r2SCAN run on Al1 As1 Ga1 P1 (space group P3m1), neutral native arsenic interstitial (As_i), 36-atom cell, from the pure elements finished: E_f = 3.31 eV
LDA run on ZrBr3 (space group P63/mcm), neutral B interstitial, 24-atom cell, Zr-rich (remark: doubtful: it includes the strain energy of another functional's geometry) finished: E_f = 3.30 eV